First-principles data

| Compound | Symmetry | System | Theory | Remark | Result |
|---|---|---|---|---|---|
| B diffusion along the Σ5 (001) twist grain boundary in bcc Mo | - | - | GGA-PBEsol | the same calculation in r2SCAN missed its lab check | segregation energy referenced to the solute's lowest-energy site in bulk Mo (negative values favor segregation) -3.37 eV |
| the second transition state in the aqueous cleavage of the Ge-Ge bond of Ge(OH)2-Ge on an edge of a ten-atom cage cut from germanium and capped with H, as on a (100) face (a cluster model of germanium) by HF2⁻ | - | 3 further explicit waters, etchant at 1 mol/L, associative path; at this point: Ge-Ge breaks and H transfer | B3LYP-D4/C-PCM | - | Ge–Ge distance to the leaving group 3.674 Å; modulus of the imaginary frequency ω<sub>i</sub> 33 cm-1 |
| amorphous ternary oxide containing indium and zinc in a mole ratio of 5 to 1 | - | Zn atom (bonded to 5 O; 3.79 Å from the defect) at an O vacancy (charge +2; the missing O was bonded to 4 In; nearest metals In at 2.3 Å, In at 2.7 Å, In at 2.7 Å, In at 2.9 Å and In at 3.5 Å) | r²SCAN | not checked against measurements; a learned potential made the glass; includes a lasting rearrangement of the glass; without the cell's charged background, about 0.2 eV higher per unit of positive charge; with the core hole its sign may differ | Zn 1s XPS binding energy shift (initial-state approximation) referenced to the mean of all Zn sites in the defect-free film 0.08 eV; initial-state Zn 1s core-level shift (CLS) from the same atom's binding energy in the pristine structure -0.16 eV |
| cyclo[C(CH<sub>2</sub>CH<sub>3</sub>)(SiH<sub>2</sub>)CHCHCHCH]* → cyclo[C(CH<sub>2</sub>CH<sub>3</sub>)(SiH)CHCHCHCH]* + H* on Co/Si-terminated CoSi<sub>2</sub>(110) | - | - | rev-vdW-DF2 | not checked against measurements | energy change of the surface reaction, each species adsorbed on its own 0.06 eV |
| a-SiO<sub>2</sub> with F (reconstructed) | - | one impact of a neutral 25 eV H atom, incident along the normal, on a line that passes 0.56 Å from F 1.4 Å below the top and 0.92 Å from Si 2.3 Å below the top, slab at 0 K, at the moment of the greatest force on the projectile | PBEsol on r²SCAN geometries | not checked against measurements; one trajectory, not a mean; a learned potential made the glass | PE vs. resting slab + distant projectile 19.75 eV |
| cubic scandium oxide | Ia-3 | interstitial Au (Au<sub>i</sub>) | r²SCAN | this charge state isn't settled | Q<sub>Bader</sub>(Au), q = +3 1.03 e |
| amorphous ternary oxide containing indium and zinc in a mole ratio of 1 to 3 | - | O atom (bonded to 1 In and 3 Zn; 2.96 Å from the defect) at interstitial H (charge -1; as H on metal; nearest metals Zn at 1.6 Å, Zn at 1.9 Å, In at 2.2 Å, Zn at 3.0 Å and Zn at 3.1 Å) | r²SCAN | not checked against measurements; a learned potential made the glass; usually not the lowest form at this charge; without the cell's charged background, about 0.2 eV higher per unit of positive charge; with the core hole its sign may differ | O 1s XPS binding energy shift (initial-state approximation) referenced to the mean of all O sites in the defect-free film -0.60 eV; initial-state O 1s core-level shift (CLS) from the same atom's binding energy in the pristine structure -0.01 eV |
| beta-silicon nitride | - | complex of Mg at the Si position and a Si-on-N antisite (MgSi–SiN), charge 0, spin 1/2, on the N site with 3 Si at a mean 1.73 Å, about Cs symmetry, nucleus: Mg with 3 N at 2.12 to 2.18 Å and 1 Si at 2.45 Å, part of the defect, 2.53 Å from the atom with the most spin | HSE06 | the isotropic part lacks core polarization | isotropic HFCC of magnesium-25 4.11 MHz; b(²⁵Mg) = (A∥ − a)/2 -3.41 MHz |